r2SCAN on HSE06 geometries predicts that Cl incorporated on the C sublattice neighboring P incorporated on the C sublattice (Cl_{C}–P_{C}) in 4H-SiC (4H polytype, charge -1, spin 1/2, on the hexagonal site of C and the quasi-cubic site of C, about C1 symmetry, nucleus: Cl with 2 Si at 2.13 to 2.38 Å, part of the defect, 2.38 Å from the atom with the most spin) (remark: probably depends on the cell's size; the isotropic part lacks core polarization; in a test radical the isotropic part was over 25% off the all-electron value) has an isotropic ³⁵Cl hyperfine coupling a of 30.7 MHz and an axial ³⁵Cl hyperfine coupling b (A∥ = a + 2b) of 2.52 MHz.